Computed values

With a search for hops corrected in HSE06 (with a learned potential, which alone relaxed some or all structures), we obtain for MgSe4Y2 spinel (ion: Mg, by: vacancy, directions: 1) a Mg vacancy migration barrier along the lowest-energy path (HSE06) of 0.36 eV.

Calculations on MgAl2SiN4 in Pmn21 (ion: Mg, by: vacancy, directions: 1) with a search for hops corrected in HSE06 (with a learned potential, which alone relaxed some or all structures) yield a Mg vacancy migration barrier along the lowest-energy path (HSE06) of 4.04 eV.